Within r²SCAN on HSE06 geometries, the Hf_Al–O_i complex in α-aluminum(III) oxide (charge +2, spin 1/2, about C1 symmetry, nucleus: O with 4 Al at 1.89 to 1.95 Å, 2.27 Å from the atom with the most spin) (remark: in a test radical the isotropic part was over 25% off the all-electron value) is found to have an a_iso(¹⁷O) of -9.75 MHz and an axial component of the ¹⁷O hyperfine tensor, (A∥ − A_iso)/2 of -9.56 MHz.
The Ge_Zr–La_Zr complex in baddeleyite (zirconium(IV) oxide) (charge 0, spin 1/2, about C1 symmetry, nucleus: O with 3 Zr at 2.05 to 2.17 Å, 2.7 Å from the atom with the most spin) was studied in HSE06 hybrid DFT (remark: a lower, rearranged state exists), where its a_iso(¹⁷O) equals -3.10 MHz, its axial component of the ¹⁷O hyperfine tensor, (A∥ − A_iso)/2 equals -3.25 MHz, its oxygen-17 quadrupole coupling constant (QCC) equals -0.63 MHz, its EFG asymmetry (Vxx − Vyy)/Vzz equals 0.89, its site spin magnetisation (Voronoi-cell integration) equals 0.017 electrons and its s-orbital spin population in the atom's PAW sphere equals 0.001 electrons.
Within HSE06 hybrid DFT, La on Hf's site next to Sc on Hf's site in monoclinic HfO2 (P21/c) (charge -1, spin 1/2, about C1 symmetry, nucleus: O with 3 Hf at 2.04 to 2.13 Å, 4.88 Å from the atom with the most spin) (remark: this charge is never the stable one) is found to have an a_iso(¹⁷O) of -3.21 MHz, an axial component of the ¹⁷O hyperfine tensor, (A∥ − A_iso)/2 of -2.84 MHz, an oxygen-17 quadrupole coupling constant (QCC) of 0.74 MHz, an EFG asymmetry (Vxx − Vyy)/Vzz of 0.79, a site spin magnetisation (Voronoi-cell integration) of 0.015 electrons and a spin-up minus spin-down p occupation in the atom's PAW sphere of 0.013 electrons.